Computed values

Within r²SCAN, an In atom (neighbours O at 2.13, 2.16, 2.17, 2.17 and 2.64 Å; H at 1.80 Å; nearest metal In at 3.22 Å; 1.8 Å from the defect) at interstitial H (charge -1; as H on metal; nearest metals In at 1.8 Å, In at 1.8 Å, In at 3.2 Å, In at 3.3 Å and In at 3.5 Å) in amorphous In-Ga-Zn-O (In:Ga:Zn = 10:1:1) (remark: such values missed their lab check, which had only other elements; a learned potential made the glass; usually not the lowest form at this charge; includes a lasting rearrangement of the glass) is found to have a ¹¹⁵In nuclear quadrupole coupling constant (C_Q) of 233 MHz and an electric field gradient asymmetry parameter of 0.30.

Within LAK on r2SCAN geometries, an In atom (neighbours O at 2.06, 2.07, 2.18, 2.22 and 2.27 Å; nearest metal Ga at 3.07 Å; 5.11 Å from the defect) at an O vacancy (charge +1; the missing O was bonded to 1 In, 2 Ga and 1 Zn; nearest metals Ga at 1.9 Å, Ga at 2.1 Å, In at 2.3 Å, Zn at 2.5 Å and Ga at 2.9 Å) in a-InGaZnO₄ at a low density of 4.75 g/cm³ (remark: not checked against measurements; a learned potential made the glass; the isotropic part lacks core polarization; this form is never the stable one in HSE06) is found to have an isotropic hyperfine constant A_iso of ¹¹⁵In of 133 MHz, an A_min(¹¹⁵In) (hyperfine principal value of smallest magnitude) of 131 MHz, a ¹¹⁵In A-tensor principal value (middle by absolute value) of 131 MHz and a principal value of A(¹¹⁵In) with the largest magnitude of 138 MHz.

the dissociation of adsorbed SiClCH₃ into adsorbed SiCH₃ and Cl on the Co/Si-terminated CoSi(100) surface was studied in RPBE//rev-vdW-DF2 (remark: not checked against measurements), where its ΔE_rxn (species adsorbed separately) equals 0.05 eV.

Within LDA on r2SCAN+rVV10 geometries, a missing O atom at the (100) 180° domain wall of ferroelectric orthorhombic HfO₂ (space group Pca2₁) (4-coordinate O site, defect at (0.25, 0.25, 0.25) of the nonpolar prototype cell, charge state 0, one per 51 Å² of a wall that preserves the tetragonal pattern and polar-layer registry and moves with each O staying in its cation tetrahedron) (remark: not checked against measurements; the fixed cell favours places midway through a step; depends on the cell's width) is found to have a domain-wall step barrier through the defect, easier direction of 0.270 eV, a ΔE‡ of the domain-wall step through the defect, harder direction of 0.309 eV, an overall migration barrier of the domain wall past the defect in the easier direction of 0.370 eV and an overall energy barrier for the domain wall to pass the defect, harder direction of 0.413 eV.